Computed values

Task: estimate the r2SCAN+rVV10 result for CuGaGeTe4 (I-4, no. 82).
Answer: rms vibrational amplitude of copper along a single axis at T = 0 K 0.051 Å, rms vibrational amplitude of gallium along a single axis at T = 0 K 0.046 Å, rms vibrational amplitude of germanium along a single axis at T = 0 K 0.043 Å and rms vibrational amplitude of tellurium along a single axis at T = 0 K 0.040 Å

Task: estimate the r2SCAN+rVV10 result for BaSrTeSe (R3m, no. 160).
Answer: rms vibrational amplitude of barium along a single axis at T = 0 K 0.040 Å, rms vibrational amplitude of strontium along a single axis at T = 0 K 0.045 Å, rms vibrational amplitude of tellurium along a single axis at T = 0 K 0.041 Å and rms vibrational amplitude of selenium along a single axis at T = 0 K 0.046 Å

Task: estimate the r2SCAN+U result for orthorhombic TmCrO3.
Answer: rms vibrational amplitude of thulium along a single axis at T = 0 K 0.030 Å, rms vibrational amplitude of chromium along a single axis at T = 0 K 0.034 Å and rms vibrational amplitude of oxygen along a single axis at T = 0 K 0.052 Å

Task: estimate the r2SCAN meta-GGA result for DyPtAs (P63/mmc, no. 194).
Answer: rms vibrational amplitude of dysprosium along a single axis at T = 0 K 0.036 Å, rms vibrational amplitude of platinum along a single axis at T = 0 K 0.035 Å and rms vibrational amplitude of arsenic along a single axis at T = 0 K 0.040 Å

Task: estimate the r2SCAN meta-GGA result for TbIr2Ge2 (P4/nmm, no. 129).
Answer: rms vibrational amplitude of terbium along a single axis at T = 0 K 0.037 Å, rms vibrational amplitude of iridium along a single axis at T = 0 K 0.031 Å and rms vibrational amplitude of germanium along a single axis at T = 0 K 0.038 Å

Q: What does r2SCAN meta-GGA give for SrY2Si3O10 (P-1, no. 2)?
A: The rms vibrational amplitude of strontium along a single axis at T = 0 K is 0.041 Å, the rms vibrational amplitude of yttrium along a single axis at T = 0 K is 0.036 Å, the rms vibrational amplitude of silicon along a single axis at T = 0 K is 0.041 Å and the rms vibrational amplitude of oxygen along a single axis at T = 0 K is 0.057 Å.

Q: What does r2SCAN meta-GGA give for NbO (Pm-3m, no. 221)?
A: The rms vibrational amplitude of niobium along a single axis at T = 0 K is 0.032 Å and the rms vibrational amplitude of oxygen along a single axis at T = 0 K is 0.051 Å.

Task: estimate the r2SCAN+rVV10 result for BaRuCl6 (C2/c).
Answer: rms vibrational amplitude of barium along a single axis at T = 0 K 0.044 Å, rms vibrational amplitude of ruthenium along a single axis at T = 0 K 0.041 Å and rms vibrational amplitude of chlorine along a single axis at T = 0 K 0.062 Å